## BAs (F-43m) with Sn replacing 1.56% of the B atoms (5.7×10²⁰ cm⁻³), ordered neutral dopants, r2SCAN lattice parameters of the pristine host, site symmetry -43m
r²SCAN results
remark: not checked against measurements
⟨d_NN⟩ around Sn: 2.425 Å
off-site displacement of the tin atom: 0.00 Å
average nearest-neighbor distance of the replaced atom in the undoped crystal: 2.072 Å

## Pmc21 MgZnO2 doped with 1.3×10^21 cm^-3 Sn on Zn sites (6.25% substitution), ordered alloy, periodic array of neutral dopants, at the undoped r2SCAN lattice, site symmetry m
r²SCAN results
remark: not checked against measurements
⟨d_NN⟩ around Sn: 2.268 Å
d_min(Sn–NN): 2.117 Å
length of the longest bond between tin and its nearest neighbours: 2.694 Å
off-site displacement of the tin atom: 0.12 Å
average nearest-neighbor distance of the replaced atom in the undoped crystal: 1.982 Å